Within r²SCAN, orthorhombic Na3NpO4(OH)2 (Fdd2, No. 43) is found to have a most intense Raman peak of 737 cm^-1, a percentage of the total Raman spectral area in the strongest line of 32, a scattering efficiency of the strongest Raman line of 310 ×10⁻⁹ per cm per sr, a spectrally integrated Raman efficiency (all bands) of 970 ×10⁻⁹ per cm per sr and an isotropic average of the electronic dielectric tensor of 2.87.